{"compound": "GdNiO3", "space_group": "Pnma", "system": "(010) surface, ending in half a plane of O over Ni and, on the other side, ending in half a plane of O over GdO", "method": "r²SCAN", "averaged surface energy E_surf [J m-2]": 1.85, "mean direction-averaged surface stress (tensile positive) [N/m]": 0.8}
{"compound": "(101) Rh₂DyGe₂ surface", "space_group": "I4/mmm, #139", "system": "terminated by Rh over Ge and, on the other side, terminated by Dy over Rh", "method": "r²SCAN", "averaged surface energy E_surf [J m-2]": 1.69, "mean direction-averaged surface stress (tensile positive) [N/m]": 1.0}
{"compound": "(101̄1) Al₈ZrC₇ surface", "space_group": "R3̄m, #166", "system": "terminated by Zr over Al and, on the other side, terminated by Al over C, Al, C, Al, C, Al, C, Al, C, Al and C", "method": "r²SCAN", "averaged surface energy E_surf [J m-2]": 2.19, "mean direction-averaged surface stress (tensile positive) [N/m]": -0.3}
{"compound": "ZrCoGa", "space_group": "P-62m", "system": "(10-10) surface, ending in Ga over Co and, on the other side, ending in ZrCoGa over Ga", "method": "r²SCAN", "averaged surface energy E_surf [J m-2]": 2.07, "mean direction-averaged surface stress (tensile positive) [N/m]": 1.8}
{"compound": "(110) kesterite SnBeCu₂Se₄ surface", "system": "terminated by a half layer of Se over CuBe and, on the other side, terminated by a half layer of Se over Se and CuSn", "method": "r²SCAN", "averaged surface energy E_surf [J m-2]": 0.56, "mean direction-averaged surface stress (tensile positive) [N/m]": 0.8}
{"compound": "(101) BiIn₂Sb surface", "space_group": "I4̄2d, #122", "system": "terminated by In over Bi and, on the other side, terminated by Bi over In", "method": "r2SCAN+rVV10", "averaged surface energy E_surf [J m-2]": 0.69, "mean direction-averaged surface stress (tensile positive) [N/m]": 1.5}
{"compound": "Ni2AlO4", "space_group": "Fd-3m", "system": "(111) surface, ending in Ni over Al and, on the other side, ending in Al over 4 O", "method": "r²SCAN", "averaged surface energy E_surf [J m-2]": 2.04, "mean direction-averaged surface stress (tensile positive) [N/m]": -1.3}
{"compound": "(011̄2) Ga₂Cr₃V₃ surface", "space_group": "R32, #155", "system": "terminated by VCr over 2 Ga and, on the other side, terminated by VCr over VCr and 2 Ga", "method": "r²SCAN", "averaged surface energy E_surf [J m-2]": 2.23, "mean direction-averaged surface stress (tensile positive) [N/m]": 0.4}
{"compound": "(101̄1) Cr₃Cu₂GeS₈ surface", "space_group": "R3̄m, #166", "system": "terminated by Cr over Cu and, on the other side, terminated by Cu over 4 S", "method": "r²SCAN", "averaged surface energy E_surf [J m-2]": 0.96, "mean direction-averaged surface stress (tensile positive) [N/m]": -0.3}
{"compound": "ZnBeTe2", "space_group": "I-42d", "system": "(101) surface, ending in half a plane of Zn over Te", "method": "r2SCAN+rVV10", "averaged surface energy E_surf [J m-2]": 0.81, "E_SS − E_V (filled surface states) [eV]": 0.62, "empty surface state depth below E_C [eV]": 0.30, "mean direction-averaged surface stress (tensile positive) [N/m]": 0.1}
{"compound": "(0001) HgP₂ surface", "space_group": "R3m, #160", "system": "terminated by P over P and Hg and, on the other side, terminated by Hg over P", "method": "r2SCAN+rVV10", "averaged surface energy E_surf [J m-2]": 0.22, "cleavage energy [meV/Å^2]": 27.4, "mean direction-averaged surface stress (tensile positive) [N/m]": 0.0}
{"compound": "(112̄0) PdNb₉As₇ surface", "space_group": "P6̄, #174", "system": "terminated by As (out of 3 As) over 2 Nb and Nb₂As₃ and, on the other side, terminated by Nb over 2 As (out of 3 As), Nb, 2 Nb and As", "method": "r²SCAN", "averaged surface energy E_surf [J m-2]": 1.80, "mean direction-averaged surface stress (tensile positive) [N/m]": 0.3}
{"compound": "(001) ZnCu₂GeTe₂S₂ surface", "space_group": "Fmm2, #42", "system": "terminated by 2 Cu over 2 S and, on the other side, terminated by 2 Te over Ge", "method": "r²SCAN", "averaged surface energy E_surf [J m-2]": 0.45, "mean direction-averaged surface stress (tensile positive) [N/m]": 0.5}
{"compound": "(010) CuYLaSi₃ surface", "space_group": "Fmmm, #69", "system": "terminated by LaY over CuSi₃ and, on the other side, terminated by CuSi₃ over LaY", "method": "r²SCAN", "averaged surface energy E_surf [J m-2]": 1.67, "mean direction-averaged surface stress (tensile positive) [N/m]": 0.4}
{"compound": "RhTaO4", "space_group": "I41md", "system": "(101) surface, ending in half a plane of Rh over O", "method": "r²SCAN", "averaged surface energy E_surf [J m-2]": 1.77, "mean direction-averaged surface stress (tensile positive) [N/m]": 0.0}
{"compound": "(0001) Al₂Hf₅C₃ surface", "space_group": "R3̄m, #166", "system": "terminated by Hf over C and, on the other side, terminated by Al over Hf and C", "method": "r²SCAN", "averaged surface energy E_surf [J m-2]": 2.10, "mean direction-averaged surface stress (tensile positive) [N/m]": 2.6}
{"compound": "(010) Fe₁₁O₁₂ surface", "space_group": "P1̄, #2", "system": "terminated by Fe₃.₅O₃ (out of Fe₄O₃) over O and, on the other side, terminated by 0.5 Fe (out of Fe₄O₃) over Fe₃O₄, Fe₄O₃ and O", "method": "r2SCAN+U", "averaged surface energy E_surf [J m-2]": 0.88, "E_SS − E_V (filled surface states) [eV]": 0.16, "empty surface state depth below E_C [eV]": 0.44, "mean direction-averaged surface stress (tensile positive) [N/m]": 2.3}
{"compound": "(101) PdVTi₂ surface", "space_group": "P4/mmm, #123", "system": "terminated by V over Ti and, on the other side, terminated by Ti over Pd", "method": "r²SCAN", "averaged surface energy E_surf [J m-2]": 2.10, "mean direction-averaged surface stress (tensile positive) [N/m]": 1.6}
{"compound": "(001) CdAsP surface", "space_group": "I2₁2₁2₁, #24", "system": "terminated by 2 As over P and, on the other side, terminated by P over 2 Cd", "method": "r²SCAN", "averaged surface energy E_surf [J m-2]": 0.63, "E_SS − E_V (filled surface states) [eV]": 0.12, "empty surface state depth below E_C [eV]": 0.52, "mean direction-averaged surface stress (tensile positive) [N/m]": 0.6}
{"compound": "(001) Sn₄Sr surface", "space_group": "Cmcm, #63", "system": "terminated by Sn over Sn and SrSn and, on the other side, terminated by Sn over SrSn", "method": "r²SCAN", "averaged surface energy E_surf [J m-2]": 0.52, "mean direction-averaged surface stress (tensile positive) [N/m]": 0.8}
{"compound": "ZrBe5", "space_group": "P6/mmm", "system": "(10-11) surface, ending in Be over Be and Be and, on the other side, ending in ZrBe2 over Be", "method": "r²SCAN", "averaged surface energy E_surf [J m-2]": 2.75, "mean direction-averaged surface stress (tensile positive) [N/m]": 1.8}
{"compound": "CaMn4Al8", "space_group": "I4/mmm", "system": "(100) surface, ending in Al over Al and 4 Mn and, on the other side, ending in CaAl4 over Al", "method": "r²SCAN", "averaged surface energy E_surf [J m-2]": 1.34, "mean direction-averaged surface stress (tensile positive) [N/m]": 0.6}
{"compound": "(001) Mo₂V₅ surface", "space_group": "C2/m, #12", "system": "terminated by V over V and V and, on the other side, terminated by Mo over V", "method": "r²SCAN", "averaged surface energy E_surf [J m-2]": 3.17, "mean direction-averaged surface stress (tensile positive) [N/m]": 1.5}
{"compound": "(100) Ru₅Nb₃B₂ surface", "space_group": "P4/mbm, #127", "system": "terminated by Nb over Ru and, on the other side, terminated by B over Ru", "method": "r²SCAN", "averaged surface energy E_surf [J m-2]": 2.99, "mean direction-averaged surface stress (tensile positive) [N/m]": 2.5}
{"compound": "CoN", "space_group": "F-43m", "system": "(331) surface, ending in Co over N and, on the other side, ending in N over Co", "method": "r²SCAN", "averaged surface energy E_surf [J m-2]": 1.52, "mean direction-averaged surface stress (tensile positive) [N/m]": 1.6}
{"compound": "La2Mg4CoCu", "space_group": "Amm2", "system": "(102) surface, ending in half a plane of La over La and Mg and, on the other side, ending in half a plane of La over Mg", "method": "r²SCAN", "averaged surface energy E_surf [J m-2]": 0.97, "mean direction-averaged surface stress (tensile positive) [N/m]": 0.4}
{"compound": "(101) Al₈Mn₄Yb surface", "space_group": "I4/mmm, #139", "system": "terminated by a half layer of Al over Al and Mn₂Al₂ and, on the other side, terminated by a half layer of Al over YbMn₂Al₂", "method": "r²SCAN", "averaged surface energy E_surf [J m-2]": 1.57, "mean direction-averaged surface stress (tensile positive) [N/m]": 0.0}
{"compound": "(100) Ga₂Rh₄MnMg surface", "space_group": "P4/mmm, #123", "system": "terminated by MnRh₂Ga over MgRh₂Ga and, on the other side, terminated by MgRh₂Ga over MnRh₂Ga", "method": "r²SCAN", "averaged surface energy E_surf [J m-2]": 1.90, "mean direction-averaged surface stress (tensile positive) [N/m]": 2.4}
{"compound": "(110) HgCu₂GeTe₂Se₂ surface", "space_group": "C2, #5", "system": "terminated by a half layer of Hg over Te and, on the other side, terminated by a half layer of Hg over Se", "method": "r2SCAN+rVV10", "averaged surface energy E_surf [J m-2]": 0.51, "mean direction-averaged surface stress (tensile positive) [N/m]": -0.1}
{"compound": "(100) W₇Ta surface", "space_group": "P4/mmm, #123", "system": "terminated by TaW₃ over 4 W and, on the other side, terminated by 4 W over TaW₃", "method": "r²SCAN", "averaged surface energy E_surf [J m-2]": 3.47, "mean direction-averaged surface stress (tensile positive) [N/m]": 4.6}
{"compound": "(111) Al₃Hf₂ surface", "space_group": "Fdd2, #43", "system": "terminated by Al over Al and Hf and, on the other side, terminated by HfAl over Hf", "method": "r²SCAN", "averaged surface energy E_surf [J m-2]": 2.04, "mean direction-averaged surface stress (tensile positive) [N/m]": 1.9}
{"compound": "Cu3Zn", "space_group": "Pm-3m", "system": "(100) surface, ending in CuZn over 2 Cu and, on the other side, ending in 2 Cu over CuZn", "method": "r²SCAN", "averaged surface energy E_surf [J m-2]": 1.62, "mean direction-averaged surface stress (tensile positive) [N/m]": 1.3}